Computed values

HSE gives Na2HfSnTe4 (P2/m) a calculated Eg^dir of 0.41 eV, a calculated Eg (with SOC) of 0.21 eV and a calculated direct gap Eg,dir with spin-orbit coupling included of 0.37 eV.